Computed values

We ran DFT-r2SCAN on Ru in P63/mmc ((11-20)[0001] shear loading, all other σij = 0) (remark: past the first instability in r2SCAN) and found that its strain perpendicular to the slip plane at a shear strain of 14% is 0.2 %, its strain perpendicular to the slip plane at a shear strain of 17.5% is 0.1 %, its strain perpendicular to the slip plane at a shear strain of 19.2% is -0.1 % and its strain perpendicular to the slip plane at a shear strain of 21% is -0.4 %. We ran DFT-r2SCAN on strontium fluoride (SrF2) in Fm-3m (fluorite phase, (111)[11-2] shear deformation with the remaining strain components free to relax) and found that its strain perpendicular to the slip plane at a shear strain of 21% is 0.9 %. We ran DFT-r2SCAN on rhodium silicide (RhSi) in P213 (B20 structure, shear on the (001) plane in the [100] direction, all other stress components relaxed to zero) and found that its strain perpendicular to the slip plane at a shear strain of 17.5% is 0.8 %, its strain perpendicular to the slip plane at a shear strain of 18.4% is 0.8 %, its strain perpendicular to the slip plane at a shear strain of 19.2% is 0.6 % and its strain perpendicular to the slip plane at a shear strain of 21% is -1.8 %. We ran DFT-r2SCAN on intermetallic CoAl in Pm-3m (shear plane (110), shear direction [001], isotropic tension held at 2 GPa, remaining stresses relaxed, with the hydrostatically expanded crystal as the stress and strain reference) (remark: run without spin, though a magnetic state lies lower at the highest stress) and found that its strain perpendicular to the slip plane at a shear strain of 1.4% is 0.0 %, its strain perpendicular to the slip plane at a shear strain of 3.5% is 0.2 %, its strain perpendicular to the slip plane at a shear strain of 7% is 0.7 %, its strain perpendicular to the slip plane at a shear strain of 10.5% is 1.4 %, its strain perpendicular to the slip plane at a shear strain of 14% is 2.4 % and its strain perpendicular to the slip plane at a shear strain of 17.5% is 3.6 %. We ran DFT-r2SCAN on tantalum carbide (TaC) in Fm-3m ((110)[1-10] shear loading, all other σij = 0) and found that its strain perpendicular to the slip plane at a shear strain of 1.4% is 0.0 %, its strain perpendicular to the slip plane at a shear strain of 3.5% is 0.2 % and its strain perpendicular to the slip plane at a shear strain of 7% is 0.7 %. We ran DFT-r2SCAN on vanadium silicide (VSi2) in P6222 (C40-type structure, fully relaxed shear deformation in the (11-21)[-12-1-3] system) and found that its strain perpendicular to the slip plane at a shear strain of 1.4% is 0.0 %, its strain perpendicular to the slip plane at a shear strain of 3.5% is 0.0 %, its strain perpendicular to the slip plane at a shear strain of 7% is 0.2 %, its strain perpendicular to the slip plane at a shear strain of 10.5% is 0.6 %, its strain perpendicular to the slip plane at a shear strain of 14% is 1.2 % and its strain perpendicular to the slip plane at a shear strain of 17.5% is 1.9 %. When vanadium nitride (VN) in Fm-3m ((111)[11-2] shear loading, all other σij = 0) is calculated with DFT-r2SCAN (remark: in r2SCAN the structure is unstable, or nearly so, even before it's strained), the strain perpendicular to the slip plane at a shear strain of 21% is 5.4 %, the strain perpendicular to the slip plane at a shear strain of 24.5% is 6.4 %, the strain perpendicular to the slip plane at a shear strain of 28% is 7.5 %, the strain perpendicular to the slip plane at a shear strain of 31.5% is 8.8 %, the strain perpendicular to the slip plane at a shear strain of 35% is 10.2 % and the strain perpendicular to the slip plane at a shear strain of 38.5% is 11.7 %. We ran DFT-r2SCAN on iridium silicide (IrSi) in Pnma (MnP-type phase, lattice parameters b < a < c, shear deformation in the (001)[010] system with relaxation of the other stresses) and found that its strain perpendicular to the slip plane at a shear strain of 14% is 4.2 % and its strain perpendicular to the slip plane at a shear strain of 17.5% is 6.1 %. We ran DFT-r2SCAN on nickel silicide (Ni2Si) in Pnma (Co2Si-type phase, lattice parameters b < a < c, shear deformation in the (101)[010] system with relaxation of the other stresses) and found that its strain perpendicular to the slip plane at a shear strain of 1.4% is 0.0 %, its strain perpendicular to the slip plane at a shear strain of 3.5% is 0.2 %, its strain perpendicular to the slip plane at a shear strain of 7% is 0.6 %, its strain perpendicular to the slip plane at a shear strain of 10.5% is 1.1 %, its strain perpendicular to the slip plane at a shear strain of 14% is 1.6 % and its strain perpendicular to the slip plane at a shear strain of 17.5% is 2.0 %. When titanium nitride (Ti2N) in P42/mnm (anti-rutile-type structure, in shear on (010) along [001], other stresses relaxed) is calculated with DFT-r2SCAN, the strain perpendicular to the slip plane at a shear strain of 1.4% is 0.0 %, the strain perpendicular to the slip plane at a shear strain of 3.5% is 0.1 %, the strain perpendicular to the slip plane at a shear strain of 7% is 0.3 %, the strain perpendicular to the slip plane at a shear strain of 10.5% is 1.2 %, the strain perpendicular to the slip plane at a shear strain of 14% is 2.0 % and the strain perpendicular to the slip plane at a shear strain of 17.5% is 3.1 %. We ran DFT-r2SCAN on Ag3Sn in Pmmn (D0a structure, axes b < c < a, in shear on (010) along [001], other stresses relaxed) and found that its strain perpendicular to the slip plane at a shear strain of 12.2% is 1.9 % and its strain perpendicular to the slip plane at a shear strain of 14% is 2.1 %. When indium antimonide (InSb) in F-43m ((111)[1-10] shear loading, all other σij = 0) is calculated with DFT-r2SCAN, the strain perpendicular to the slip plane at a shear strain of 1.4% is 0.0 %, the strain perpendicular to the slip plane at a shear strain of 3.5% is 0.0 %, the strain perpendicular to the slip plane at a shear strain of 7% is 0.0 %, the strain perpendicular to the slip plane at a shear strain of 10.5% is 0.1 %, the strain perpendicular to the slip plane at a shear strain of 14% is 0.2 % and the strain perpendicular to the slip plane at a shear strain of 17.5% is 0.2 %. We ran DFT-r2SCAN on an ordered alloy with Mg on 1 of 8 In sites in indium phosphide (InP) in F-43m (F-43m In7MgP8 cell, zero net charge, (111)[11-2] shear deformation with all other strains free to relax) and found that its strain perpendicular to the slip plane at a shear strain of 21% is -0.8 %, its strain perpendicular to the slip plane at a shear strain of 24.5% is -1.1 %, its strain perpendicular to the slip plane at a shear strain of 28% is -1.4 %, its strain perpendicular to the slip plane at a shear strain of 31.5% is -1.7 %, its strain perpendicular to the slip plane at a shear strain of 35% is -2.0 % and its strain perpendicular to the slip plane at a shear strain of 36.8% is -2.2 %. We ran DFT-r2SCAN on GaSb in F-43m (in shear on (001) along [100], other stresses relaxed) and found that its strain perpendicular to the slip plane at a shear strain of 21% is 3.3 %, its strain perpendicular to the slip plane at a shear strain of 24.5% is 3.8 %, its strain perpendicular to the slip plane at a shear strain of 28% is 3.8 % and its strain perpendicular to the slip plane at a shear strain of 31.5% is 2.3 %. We ran DFT-r2SCAN on cobalt silicide (CoSi2) in Fm-3m (fluorite phase, (111)[1-10] shear deformation with the remaining strain components free to relax) and found that its strain perpendicular to the slip plane at a shear strain of 1.4% is 0.0 %, its strain perpendicular to the slip plane at a shear strain of 3.5% is -0.1 %, its strain perpendicular to the slip plane at a shear strain of 7% is -0.3 % and its strain perpendicular to the slip plane at a shear strain of 10.5% is -0.9 %. When intermetallic PtAl2 in Fm-3m (cubic fluorite phase, isotropic in-plane tensile strain in (100), stress-free along the normal) is calculated with DFT-r2SCAN (remark: past the first instability in r2SCAN), the ε⊥ at biaxial strain ε∥ = 12% is -9.5 %, the ε⊥ at biaxial strain ε∥ = 14% is -10.5 %, the ε⊥ at biaxial strain ε∥ = 16% is -11.4 %, the ε⊥ at biaxial strain ε∥ = 18% is -12.2 %, the ε⊥ at biaxial strain ε∥ = 20% is -12.7 % and the ε⊥ at biaxial strain ε∥ = 22% is -13.3 %. When CuPd in Pm-3m (in shear on (110) along [1-11], other stresses relaxed) is calculated with DFT-r2SCAN (remark: past the first instability in r2SCAN), the strain perpendicular to the slip plane at a shear strain of 7% is 0.5 %, the strain perpendicular to the slip plane at a shear strain of 7.9% is 0.7 %, the strain perpendicular to the slip plane at a shear strain of 8.8% is 0.8 %, the strain perpendicular to the slip plane at a shear strain of 10.5% is 1.1 %, the strain perpendicular to the slip plane at a shear strain of 11.4% is 1.2 % and the strain perpendicular to the slip plane at a shear strain of 11.8% is 1.2 %. When aluminum arsenide (AlAs) in F-43m ((001)[110] shear loading, all other σij = 0) is calculated with DFT-r2SCAN, the strain perpendicular to the slip plane at a shear strain of 1.4% is 0.0 %, the strain perpendicular to the slip plane at a shear strain of 3.5% is 0.1 %, the strain perpendicular to the slip plane at a shear strain of 7% is 0.5 %, the strain perpendicular to the slip plane at a shear strain of 10.5% is 1.0 %, the strain perpendicular to the slip plane at a shear strain of 14% is 1.7 % and the strain perpendicular to the slip plane at a shear strain of 17.5% is 2.5 %.